According to HSE06 on r2SCAN+rVV10 geometries, Al0.75Sc0.25N in the zinc blende structure with zinc occupying 4.17% of the cation sites and oxygen 4.17% of the anion sites (fully relaxed, single Al34Sc12Zn2N46O2 SQS) (remark: not checked against measurements) has a ΔE vs. wurtzite (B4) of 100.7 meV per formula unit.
According to r2SCAN on r2SCAN+rVV10 geometries, one triplet O2 molecule in OSG network (SiCOH) of composition Si30C10O55H30 with a third as many CH3 groups as silicon atoms (lowest-energy solute site in one amorphous cell, centred 2.71 Å from the nearest atom of the solute-free host, minimum solute–host separation r(O–H) = 2.76 Å) (remark: not checked against measurements; the glass is a bond-switching model; the search can miss sites where the gas takes an electron or reacts) has an incorporation energy relative to the isolated gas species (negative if bound) of -0.08 eV.